a-InGaZnO$_{4}$ obtained at a quenching rate of 3 K ps⁻¹, In atom (bonded to 5 O; to 4 O without the defect; 3.37 Å from the defect) at an O vacancy (charge +2; the missing O was bonded to 2 In and 1 Zn; nearest metals In at 2.2 Å, Zn at 2.5 Å, Ga at 2.9 Å, In at 3.4 Å and Zn at 3.5 Å) by r2SCAN (remark: not checked against measurements; a learned potential made the glass; without the cell's charged background, about 0.2 eV higher per unit of positive charge; with the core hole its sign may differ) => ΔE$_{B}$(In 1s, initial state) with respect to the pristine-film In average 0.42 eV, initial-state In 1s core-level binding energy shift relative to the same atom in the defect-free structure 0.48 eV